Simulation summary

diamond cubic Si [Fd3̄m], Zn–O complex (Zn_Si–Oᵢ), charge -1, spin 1/2, about Cs symmetry, nucleus: Si with 1 O at 1.63 Å, 2 Si at 2.32 Å and 1 Zn at 2.48 Å, with the most spin / r²SCAN on HSE06 geometries (remark: the isotropic part lacks core polarization) / ²⁹Si isotropic hyperfine coupling constant -250 MHz / b(²⁹Si) (A∥ = a + 2b) -33.2 MHz
4H-SiC, interstitial Fe, 4H polytype, charge +1, spin 3/2, about C3v symmetry, nucleus: Si with 4 C at 1.86 to 1.94 Å and 1 Fe at 2.48 Å, 2.48 Å from the atom with the most spin, mean of 3 alike / DD-PBE0 on HSE06 geometries (remark: the isotropic part lacks core polarization) / ²⁹Si isotropic hyperfine coupling constant -4.98 MHz / b(²⁹Si) (A∥ = a + 2b) 0.71 MHz
beta-Si₃N₄, Mg–O complex (Mg_Si–O_N), charge +1, spin 1, on the N site with 3 Si at a mean 1.74 Å, about C1 symmetry, nucleus: Si with 4 N at 1.71 to 1.74 Å, 4.12 Å from the atom with the most spin / PBEsol on HSE06 geometries (remark: the isotropic part lacks core polarization) / ²⁹Si isotropic hyperfine coupling constant 6.74 MHz / b(²⁹Si) (A∥ = a + 2b) 0.10 MHz
alpha-quartz SiO2 [P3221], vacancy of O next to a vacancy of O, charge +1, spin 1/2, about C1 symmetry, nucleus: Si with 3 O at 1.62 to 1.64 Å and 1 Si at 2.41 Å, 2.41 Å from the atom with the most spin / DD-PBE0 on HSE06 geometries (remark: this charge is never the stable one; the isotropic part lacks core polarization) / ²⁹Si isotropic hyperfine coupling constant -282 MHz / b(²⁹Si) (A∥ = a + 2b) -13.9 MHz
zinc-blende Si₀.₅Ge₀.₅, interstitial H, an ordered alloy, charge 0, spin 1/2, about C3v symmetry, nucleus: Si with 1 H at 1.58 Å and 4 Ge at 2.39 to 2.75 Å, 2.75 Å from the atom with the most spin / HSE06 (remark: this charge is never the stable one; probably depends on the cell's size; sensitive to the k-mesh; rough, as it's sensitive to the k-mesh; the isotropic part lacks core polarization) / ²⁹Si isotropic hyperfine coupling constant -0.39 MHz / b(²⁹Si) (A∥ = a + 2b) 1.81 MHz
sinoite (Si₂N₂O), C–vacancy complex (C_N–V_N), charge +3, spin 1/2, about C1 symmetry, nucleus: Si with 1 O at 1.61 Å and 3 N at 1.71 to 1.74 Å, 4.43 Å from the atom with the most spin / PBEsol on HSE06 geometries (remark: the isotropic part lacks core polarization) / ²⁹Si isotropic hyperfine coupling constant -5.32 MHz / b(²⁹Si) (A∥ = a + 2b) -0.69 MHz